Calculated properties

Formula  System  Method  r$_{min}$(Ta–Ni) measured from the solute [Å]  r$_{min}$(Ta–Al) measured from the solute [Å]  Bader charge of the Ta solute [e]  Voronoi atomic volume of segregated Ta [Å^3]
Ta substituting for Ni at the Σ9 (221)[1$\bar{1}$0] symmetric tilt grain boundary in CsCl-type NiAl  most stable site, one solute atom per 0.74 nm²  r²SCAN  2.51  2.61  -0.61  13.4